r2SCAN+D3(BJ) run on P8SeS3 (P1) finished: V/N = 22.4 Å3/atom
WC run on CdIn5 (P4/mmm) finished: N(E) within ~0.2 eV of EF = 0.468 states/eV per atom
SCAN+rVV10 run on TiP-type ZrAs (P6_3/mmc), [11-20]–[0001] shear strain: +3.6% finished: N(E) within ~0.2 eV of EF = 0.304 states/eV per atom, E_strained − E_unstrained = 9.637 meV per atom, shear component of the stress tensor = 4.233 GPa
GGA-PBEsol run on CsSr2O6I (R3) (remark: doubtful) finished: average electron effective mass = 0.64 m0
r²SCAN run on SnSiO4 (I-4), external pressure of 5 GPa finished: relative volume variation = -23.03 %
GGA-PBEsol run on Ti4AgZn (P4/mmm) finished: stiffness matrix element C33 = 149.2 GPa, stiffness matrix element C44 = 96.86 GPa, direction-averaged ωp = 2.741 eV, intraband plasma energy for polarisation parallel to the basal plane = 2.777 eV, ħω_p,c = 2.669 eV, mean ρ0 × λ over crystal directions = 18.10 10⁻¹⁶ Ω m²
HSE06 run on MgAs2O6 (P-31m), -1.6% [11-20] uniaxial strain finished: unit-cell edge length c = 4.573 angstrom, mass density = 5.055 g/cm³, average nearest-neighbour interatomic distance = 1.845 angstrom, minimum distance from O to its nearest neighbors = 1.807 angstrom, distance from oxygen to the furthest atom in its first coordination sphere = 1.823 angstrom, average transverse strain = 0.444 %
r²SCAN run on Na3LiSr2O4 (Cm), -1% biaxial strain in the (100) plane finished: V/N = 14.4 Å3/atom